Simulation summary

single gas-phase pair of neutral Tc and I atoms, zero of energy at infinitely separated atoms, lowest electronic state obtained; scalar-relativistic PBE0 (remark: not checked against measurements); interaction energy (0.8 Å apart): 642.4 eV; interaction energy (0.9 Å apart): 408.2 eV; interaction energy (1 Å apart): 266.8 eV; interaction energy (1.1 Å apart): 176.4 eV; interaction energy (1.2 Å apart): 116.6 eV; interaction energy (1.3 Å apart): 77.65 eV
the reaction SiHI* → SiI* + H* on Co/Si-terminated CoSi(100); rev-vdW-DF2 (remark: not checked against measurements; a bond is so stretched that an adsorbate may be little more than its pieces); reaction energy (each species adsorbed separately): 0.00 eV
diffusion of the Si self-interstitial along the Σ9 (221)[1-10] symmetric tilt grain boundary in fluorite CoSi2; DFT (r2SCAN) (remark: not checked against measurements; a path might leave an antisite behind); migration barrier (along [11-4]): 1.67 eV
cubic ZrN (space group No. 225), freestanding 0.23 nm thick membrane with (100) surface orientation, made, thickness 1 ML, temperature 300 K, current direction [001]; RPBE on rescaled r2SCAN geometries (remark: not checked against measurements; a slightly lower magnetic state may exist); ballistic conductance per width (Fermi level shifted by -0.2 eV): 3.21 G₀/nm; ballistic conductance per width (Fermi level shifted by -0.1 eV): 3.90 G₀/nm; ballistic conductance per width (Fermi level shifted by +0.1 eV): 4.89 G₀/nm; ballistic conductance per width (Fermi level shifted by +0.2 eV): 5.32 G₀/nm
gas-phase dissociation nPr⁻ → C3H6 + H⁻, parent molecule: propyl radical; ωB97M-V//ωB97X-D3(BJ) (remark: not checked against measurements; the ion is at best metastable); dissociation energy at 0 K: 0.55 eV
a-In–Ga–Zn–O with cation ratio In:Ga:Zn = 1:3:2, Ga atom (bonded to 5 O; 3.46 Å from the defect) at interstitial H (charge -1; as H on metal; nearest metals Ga at 1.6 Å, Zn at 1.8 Å, Ga at 3.0 Å, Ga at 3.3 Å and Zn at 3.4 Å); DFT (r2SCAN) (remark: such values missed their lab check; a learned potential made the glass; usually not the lowest form at this charge; the sign means little, as η is near 1); quadrupole coupling C_Q of ⁷¹Ga: -13.2 MHz; field-gradient asymmetry η: 0.99
c-Si, tellurium–vacancy pair, charge -1, spin 1/2, about Cs symmetry, nucleus: Si with 3 Si at 2.35 to 2.36 Å and 1 Te at 2.62 Å, 4.52 Å from the atom with the most spin, mean of 2 alike; hybrid DFT (HSE06) (remark: the isotropic part lacks core polarization); principal ²⁹Si hyperfine value (smallest in size): -5.74 MHz; principal ²⁹Si hyperfine value (middle in size): -5.91 MHz; principal ²⁹Si hyperfine value (largest in size): -15.4 MHz
interstitial H near the interface of fully strained Si0.5Ge0.5 on Si(001), distance from interface 1 7.4 Å into Si0.5Ge0.5, charge +1 structure bonded to 1 Ge + 1 Si, charge -1 structure bonded to 1 Si; TASK (remark: one site in one model; one charge is only metastable; the same calculation in HSE06 missed its lab check); transition level above valence band of Si0.5Ge0.5 (0/-1): -0.18 eV